Computed values

CaMg3H8 in Immm by DFT (PBE) → electron effective mass 0.45 m_0
ScBiO2Te in Fmm2, neutral Sc vacancy, under -2% of biaxial strain in the (110) plane (on the ordered crystal's own axes), 25-atom cell, from the pure elements by MACE-MPA-0+D3(BJ) (machine-learned potential) → energy of formation 6.75 eV
ReRu3(0001) surface in P63/mmc, 4.3 Å film by DFT (PBEsol) → calculated VBM–CBM gap 0.00 eV
fergusonite YNbO4(010) surface, 10.9 Å film by HSE06@PBE → ionization potential 8.31 eV